Calculated properties

sinoite (disilicon dinitride oxide), pair made of a C substitutional on N and a vacant N site (C_{N}–Va_{N}), charge +3, spin 1/2, about C1 symmetry, nucleus: Si with 1 O at 1.56 Å, 1 N at 1.64 Å and 1 C at 1.75 Å, 1.75 Å from the atom with the most spin
functional: DD-PBE0 on HSE06 geometries
remark: the isotropic part lacks core polarization
²⁹Si Fermi contact term: 57.9 MHz
silicon-29 dipolar hyperfine coupling constant (A∥ − A_iso)/2: -2.47 MHz

the coincidence interface of tetragonal MoSi2(110) with two sheets of graphene, matched at 4:13 surface cells, rotated by 13.9°, graphene strained by 2.1% and 1.8%
functional: r²SCAN+rVV10
remark: an idealized interface; its dispersion energy is unsure
d_min(Mo-C) across the interface: 3.40 Å
d_min(Si-C) across the interface: 3.37 Å

Mo(110), with half a layer of O in threefold hollows (2×1), C atom (in C5HF6O2; bonded to O and 2 C; one of 2 alike) of reacted hexafluoroacetylacetone (enol) (split into C5HF6O2 (on Mo) and H (on O)), coverage 0.89 per nm²
functional: r²SCAN on r²SCAN+rVV10 geometries
remark: other products may be lower
ground-state q_Bader(C): 0.53 e
net Bader charge of the core-ionized carbon atom, core-hole charge included: -0.55 e
Bader electron gain ΔN of the adsorbate in response to core ionization (overestimates the transferred charge): 0.86

B segregant at the Ti-terminated Mo(110)/TiN(111) coincidence interface, area per solute 0.98 nm², supercell with 14:13 surface cells, rotation angle 0.8°, in-plane strains in TiN of 0.2% and -2.7%
functional: RPBE
remark: the same calculation in r2SCAN missed its lab check; an idealized interface, with no sites tried inside the TiN
ΔW_sep per solute atom (Rice-Wang), solute on the Mo fracture surface, negative for embrittlement: 0.20 eV

InAs (indium monoarsenide) in F-43m, Cu occupying an interstitial site at an APB on the (110) plane, after shear displacement parallel to the boundary plane, starting from the ideal structure, defect charge q = +1
functional: DFT-r2SCAN
remark: not checked against measurements
segregation energy for the most stable site in the planar fault, with negative values meaning binding: -0.057 eV

N_O in amorphous In-Ga-Zn-O (In:Ga:Zn = 1:1:4), O site, d(O–Ga) = 1.85, 1.85 Å and d(O–Zn) = 1.92 Å in the pristine structure, EF = E_CBM, chemical potentials from ½N2 and ½O2
functional: DFT-r2SCAN
remark: a learned potential made the glass; not checked against measurements, and a related check on crystals missed; one site in one model
formation energy of the defect in the +1 charge state: 5.38 eV
formation energy of the defect in the -1 charge state: 3.84 eV

Pca2_1 ZrO2 (011) slab in vacuum (8 cation layers), 1×2 slab, polar c axis, 1 added F⁻ at the positive face and as many F on O sites at the negative face per 76 Å² cell
functional: LDA on r²SCAN+rVV10 geometries
remark: not checked against measurements; includes the effect of the field from its faces' net charge; it may have no barrier to the lower form; rough, as the bare film leaves this phase; only metastable
E(modified film + released H2O) − E(bare film + consumed HF), per pair of charges added to the faces: -0.383 eV

gas-phase reaction BMe2(nPr) → BHMe2 + propene
functional: r²SCAN-D4//ωB97M-V
remark: the same calculation in ωB97M-V missed its lab check; the saddle lies below the separated products
HTS − H_reactants at 298 K, single step: 121.4 kJ/mol

gaseous PH2(OMe), name: methoxyphosphine
functional: r²SCAN-D4//ωB97X-D3(BJ)
remark: not checked against measurements
first vertical ionization energy: 9.81 eV
first adiabatic ionization energy: 8.67 eV

Ta in Im-3m, in compression along [100], other stresses relaxed
functional: DFT-PBEsol
true compressive stress at 0.8% compression: 1.27 GPa
true compressive stress at 2% compression: 3.24 GPa
true compressive stress at 4% compression: 6.32 GPa
true compressive stress at 6% compression: 7.73 GPa
true compressive stress at 8% compression: 9.86 GPa
true compressive stress at 10% compression: 13.5 GPa

aqueous conversion of [La(NH3)(OH)(H2O)7]²⁺ (tricapped trigonal prismatic, singlet) to [La(NH3)(OH)(H2O)5]²⁺ (pentagonal bipyramidal, singlet), equation balanced using liquid H2O
functional: r²SCAN-D4/SMD//B3LYP-D4 with no outer waters
remark: not checked against measurements
standard Gibbs energy change at 25 °C: -0.7 kJ/mol

Si(100)-(2×1), with one H on each dimer atom, C atom (in C6H19AlN3; bonded to 3 H and N; C-N 1.45 Å; one of 4 alike) of reacted Al(NMe2)3 (turned into C6H19AlN3 (with H from the slab, on Si)), coverage 0.85 per nm²
functional: r²SCAN on r²SCAN+rVV10 geometries
remark: other products may be lower
ground-state q_Bader(C): 0.42 e
net Bader charge of the core-ionized carbon atom, core-hole charge included: -0.74 e
Bader electron gain ΔN of the adsorbate in response to core ionization (overestimates the transferred charge): 0.12
max–min spread in initial-state C 1s chemical shifts among like atoms: 0.24 eV

a-InGaZnO (In:Ga:Zn = 1:1:2), Zn atom (neighbours O at 1.82, 1.91 and 2.13 Å; nearest metal Ga at 2.73 Å; 1.85 Å from the defect) at an O vacancy (charge +1; the missing O was bonded to 1 In and 3 Zn; nearest metals Zn at 1.9 Å, In at 1.9 Å, Zn at 2.3 Å, Zn at 2.5 Å and Zn at 3.5 Å)
functional: LAK on r²SCAN geometries
remark: not checked against measurements; a learned potential made the glass; the isotropic part lacks core polarization; this form is never the stable one in HSE06
zinc-67 isotropic hyperfine constant: 63.8 MHz
zinc-67 principal hyperfine parameter A of smallest magnitude: 50.5 MHz
⁶⁷Zn hyperfine tensor eigenvalue of second-largest magnitude: 59.2 MHz
⁶⁷Zn hyperfine principal value (largest in magnitude): 81.7 MHz

InGaZnO4 (indium gallium zinc oxide) in P2/m, Co substitutional on Ga (Co_{Ga}), cation-ordered structure, total magnetic moment 3 μB for q = +1 and 4 μB for q = 0
functional: DFT-r2SCAN
remark: the spin is unsure; a lower electronic state was found; such values missed their lab check
energy of the effective phonon mode at charge +1, 1D configuration coordinate for the +1/0 transition: 39 meV
Franck–Condon energy EFC in final charge state 0, from the ground-state geometry of initial charge state +1: 0.85 eV
electron–phonon coupling strength (Huang–Rhys factor) in charge state 0, from the geometry of charge state +1: 19
energy of the effective phonon mode at charge 0, 1D configuration coordinate for the +1/0 transition: 38 meV
luminescence band width at 0 K for capture of an electron by the defect with charge +1: 0.50 eV

the first transition state in the aqueous cleavage of the Ge-Si bond of GeH(OH)2-SiH3 (a cluster model of SiGe) by HF, 3 further explicit waters, etchant at 1 mol/L, associative path; at this point: Ge-F forms and 2 H transfers
functional: B3LYP-D4/C-PCM
internuclear distance of the scissile Ge–Si bond to the leaving group: 2.384 Å
imag. freq. (abs. value): 678 1/cm
length of the forming Ge–F bond: 2.382 Å
angle between the incoming and leaving groups at the reaction center: 75 °

pristine Ru(0001), tetrakis(dimethylamido)hafnium adsorbed on a full inhibitor layer of pyridine (bound by pyridine → pyridine*; 2.5 per nm²), less one molecule per cell,, 1.57 nm² supercell
functional: rev-vdW-DF2//r²SCAN+rVV10
remark: not checked against measurements
adsorption energy of the intact molecule, negative when bound: -1.00 eV